First-principles data

formula; case; theory; remark; mean H-Si ICOHP (added H bonded to 1 Si) [eV]; mean H-Si bond order ICOBI (added H bonded to 1 Si)
silicon (110) surface, fully hydrogen-terminated with one H per top Si atom, after adsorbing 0.8 HCl per nm²; 1.25 nm² surface cell; r2SCAN+rVV10; "a rebuilt layer, which a real surface needn't reach; from a provisional projection"; -6.10; 0.89